r2SCAN meta-GGA predicts that Nb4InSiC2 [P-6m2] has a calculated energy gap of 0.00 eV. r2SCAN meta-GGA gives AlAcSr₂O₅ [I4/mcm] a m*_DOS (electrons) of 2.1 m0, a conduction band effective density of states N_c at room temperature of 7.9e+19 cm^-3, an energy difference between the first and second conduction bands of 0.54 eV, a m_h of 2.0 m0, a hole DOS effective mass of 6.0 m0 and an effective density of states in the valence band at room temperature of 3.7e+20 cm^-3. r²SCAN+rVV10 predicts that NpScLi₂Te₄ [P2/m] has a μ_0M_s of 0.21 T. r²SCAN+SOC gives Cr₂LaRbO₈ [P4/nnc] a SOC-induced valence-band spin splitting of 0.00 meV, a coefficient α of the SOC-induced valence-band spin splitting of 0.00 eV Å, a CB spin splitting of 0.00 meV and a spin-splitting coefficient α_CB of 0.00 eV Å. r2SCAN meta-GGA gives Ru₄Zr₃Sb [R3̄m] a magnetic moment per atom of 0.10 μB/atom. r²SCAN+rVV10 predicts that the 151Eu Mössbauer effect in EuLaBr₄ [C2/c] has a δ(Eu) relative to EuF₃ of -14.6 mm/s, a nuclear quadrupole coupling constant of europium of 5.14 mm/s, a Eu-site V_zz of 4.09 ×10²¹ V/m² and a η of the EFG at Eu of 0.85. r2SCAN meta-GGA predicts that Ag₃La₆N₂ [I4/mmm] has a bare plasma frequency ω_pl of 2.58 eV, an RMS Fermi velocity of 2.77 ×10⁵ m/s, a ρ·λ of 23.0 ×10⁻¹⁶ Ω m², a smallest principal plasma frequency of 0.99 eV, a ħω_p (max) of 3.09 eV and a product of resistivity and electron mean free path along the most favourable axis of 16.3 ×10⁻¹⁶ Ω m². r2SCAN meta-GGA gives Ir₂WTi₃ [Cmmm] a minimum Ti–W interatomic distance of 2.67 Å and a minimum Ti–Ir interatomic distance of 2.70 Å. r²SCAN+rVV10 predicts that Ag3TeSe2 [C2/m] has an average atomic basin volume of silver from Bader analysis of 20.8 Å³, an average atomic basin volume of tellurium from Bader analysis of 31.2 Å³ and an average atomic basin volume of selenium from Bader analysis of 26.3 Å³. r2SCAN meta-GGA predicts that V₂CrAg₂S₆ [C2/m] has a number of 3p electrons per sulfur atom in filled states of 4.6 and a centroid of the occupied S 3p PDOS (E_VBM = 0) of -3.38 eV. r2SCAN meta-GGA gives La6Fe2Au [Immm] a formation enthalpy of -0.09 eV per atom. r²SCAN+U gives KVS₂O₈ [C2/m] a valence-band separation E_v1 − E_v2 within the VBM spin channel of 0.34 eV. r2SCAN meta-GGA predicts that GaHgNaF₆ [P3̄1c] has an effective hole mass parallel to the ab plane of 12 m0. r2SCAN meta-GGA predicts that ZrCuInGa [Pmmm] has a DOS at E_F of 0.30 per eV per atom. r2SCAN meta-GGA gives V2Co2Pt [P4/mbm] a bulk elastic modulus of 236 GPa. r²SCAN+SOC predicts that CaZnAsO₄F [C2/c] has a SOC-induced valence-band spin splitting of 0.00 meV, a coefficient α of the SOC-induced valence-band spin splitting of 0.00 eV Å, a CB spin splitting of 0.00 meV and a spin-splitting coefficient α_CB of 0.00 eV Å. r2SCAN meta-GGA gives FeLa₂Si₂ [C2/m] a magnetic moment per atom of 0.00 μB/atom. r2SCAN meta-GGA gives CoLaSi₃ [Cmmm] a size of the Co NMR quadrupolar coupling C_Q of 47.8 MHz and a highest zero-field quadrupole resonance frequency of the Co nuclei of 10.2 MHz. r2SCAN meta-GGA predicts that PdNiV₆ [Pm3̄] has a perceptual lightness L* of 86, a CIELAB a* of -1, a b* value of 9 and a CIELAB chroma C* of 9. r2SCAN meta-GGA predicts that MgAgF₆ [P3̄1c] has an effective hole mass parallel to the ab plane of 22 m0 and a m_h* along c of 39 m0. r2SCAN meta-GGA predicts that CsCO2F [P21/m] has an average electron effective mass of 0.61 m0. r2SCAN meta-GGA gives Y₂Si₄CN₆ [P2₁/c] a number of 4d electrons per yttrium atom in filled states of 1.3, a centroid of the occupied Y 4d PDOS (E_VBM = 0) of -2.57 eV, a number of 3p electrons per silicon atom in filled states of 1.3, a centroid of the occupied Si 3p PDOS (E_VBM = 0) of -4.45 eV, a number of 2p electrons per carbon atom in filled states of 3.9 and a centroid of the occupied C 2p PDOS (E_VBM = 0) of -2.93 eV. r2SCAN meta-GGA gives NiMo [P2₁/m] a wavelength of the reflectance dip of 470 nm and a reflectance at the dip of 60 %. r²SCAN+rVV10 predicts that Bi₂InLa [P4/mmm] has a DOS at E_F of 0.48 per eV per atom.